First-principles data

Calculations on Ru/Nb(110), single adatom at a close-packed step with transition-state theory on PBEsol (remark: the same calculation in r2SCAN+rVV10 missed its lab check on barriers; the adatom is metastable, as it's lower once it enters or rearranges the surface) yield a hopping rate per path for step descent at 25 °C of 1.7e-14 s⁻¹, a hopping rate per path for step descent at 100 °C of 2.8e-09 s⁻¹, a hopping rate per path for step descent at 250 °C of 0.0024 s⁻¹ and a hopping rate per path for step descent at 400 °C of 4.7 s⁻¹.
With transition-state theory on r²SCAN+rVV10 with RPBE's prefactor, we obtain for a single Sb adatom at a type-A step edge (square microfacet) of Co(0001) (remark: this method missed its lab check on barriers) a hopping rate per path for step descent at 25 °C of 0.25 s⁻¹, a hopping rate per path for step descent at 100 °C of 90 s⁻¹, a hopping rate per path for step descent at 250 °C of 73000 s⁻¹ and a hopping rate per path for step descent at 400 °C of 3e+06 s⁻¹.